Relaxed structures from a DFT study of RuCp2 adsorbed on a free monolayer of WSe2

They can include metastable forms and reference structures, such as a clean host or a free molecule. Learned potentials proposed many of the starting structures, and made any amorphous part.

A slab (C10H10RuSe32W16), relaxed in r2SCAN+rVV10 with the first atom held:
69
Lattice="13.1999 0 0 -6.5999 11.4314 0 0 0 24" pbc="T T F"
Se 1.65 0.953 5
Se 4.953 0.95 5.003
Se 8.252 0.95 5.008
Se 11.549 0.95 5.006
Se -0.001 3.812 5.004
Se 3.301 3.811 5.002
Se 6.601 3.81 5.008
Se 9.9 3.809 5.007
Se -1.65 6.668 5.007
Se 1.651 6.668 5.008
Se 4.95 6.666 5.009
Se 8.249 6.667 5.008
Se -3.298 9.524 5.004
Se 0.002 9.525 5.007
Se 3.301 9.524 5.01
Se 6.598 9.522 5.006
W -0.001 1.906 6.666
W 3.302 1.904 6.663
W 6.601 1.902 6.67
W 9.901 1.904 6.672
W -1.65 4.762 6.671
W 1.651 4.76 6.669
W 4.948 4.761 6.672
W 8.251 4.762 6.672
W -3.3 7.62 6.672
W -0.001 7.62 6.672
W 3.302 7.619 6.674
W 6.599 7.619 6.674
W -4.95 10.476 6.665
W -1.65 10.478 6.67
W 1.651 10.477 6.673
W 4.951 10.477 6.672
Se 1.65 0.951 8.322
Se 4.948 0.953 8.335
Se 8.25 0.952 8.337
Se 11.553 0.953 8.336
Se 0.002 3.809 8.335
Se 3.296 3.802 8.332
Se 6.601 3.808 8.334
Se 9.901 3.809 8.337
Se -1.651 6.667 8.336
Se 1.649 6.666 8.335
Se 4.95 6.664 8.341
Se 8.25 6.667 8.338
Se -3.301 9.528 8.334
Se -0.001 9.525 8.336
Se 3.301 9.525 8.338
Se 6.603 9.526 8.336
H 4.918 3.912 10.907
H 3.04 0.749 10.984
H 0.732 2.161 10.992
H 2.611 5.322 10.985
C 4.391 4.225 11.796
C 3.173 4.971 11.837
C 2.512 1.104 11.856
C 1.293 1.85 11.861
Ru 2.862 3.039 12.801
C 4.801 3.972 13.14
C 2.911 0.9 13.211
C 0.939 2.107 13.22
C 2.83 5.178 13.208
H 5.686 3.434 13.441
H 3.79 0.367 13.539
H 0.066 2.645 13.556
H 1.965 5.711 13.57
C 3.836 4.56 14.013
C 1.939 1.52 14.055
H 1.954 1.536 15.134
H 3.863 4.542 15.092
